Calculations on tetragonal InNb6Si (space group P-4, #81) with r²SCAN yield a density of 7.97 g cm⁻³, an energy above the convex hull of competing phases of 149 meV atom⁻¹, an atomisation energy per atom of 5.85 eV atom⁻¹ and an electronic density of states at the Fermi level N(E_F) of 0.65 per eV per atom.
With r²SCAN, we obtain for rock-salt ScS a relative spread of the superconducting gap over the Fermi surface (r2SCAN, with any SOC correction) of 54 %, a London magnetic penetration depth of the defect-free crystal (r2SCAN plus any SOC correction) of 40 nm, a r2SCAN superconducting coherence length in the clean limit, including any spin-orbit correction of 62 nm, a λ⟨ω²⟩ (r2SCAN, with any SOC correction) of 327 meV² and a logarithmic moment ω_log of the Eliashberg spectral function at the r2SCAN level, after any spin-orbit correction of 16.0 meV.
Calculations on chalcopyrite AgGaS2 (space group I-42d) (gap: HSE06, wavelength: 193, period: 100, width: 30, height: 150) with Meep, on r2SCAN with the gap of HSE06 yield a wire-grid ER (193 nm) of 35.5 dB and a WGP transmittance T at λ = 193 nm of 24 %.
With r2SCAN+U, we obtain for hexagonal Al2CoCu3O6 (space group P63/mcm, #193) a calculated min. direct gap of 2.18 eV.
With phonons alone in r2SCAN, at 300 K, we obtain for monoclinic SrC3Cl (space group P21/m, #11) (spin-orbit: if heavy) a phonon contribution to the electrical resistivity at 300 K at the r2SCAN level, with any spin-orbit coupling (SOC) correction included of 13.28 μΩ-cm and a r2SCAN electron mean free path at 300 K, including any spin-orbit correction of 21.7 nm.
With r²SCAN, we obtain for triclinic Sc2Cs4S5 (space group P-1, #2) a formation enthalpy of -1.77 eV atom⁻¹.
With r²SCAN, we obtain for the (20-21) surface of AgCuP2S2 (space group P31) (remark: perhaps lowered by a distortion) a surface energy γ of 0.51 J/m^2.
Calculations on monoclinic Na4SrFe3P4O16 (space group Pm, #6) with r2SCAN+U yield a minimum optical vibrational frequency of 58 cm^-1.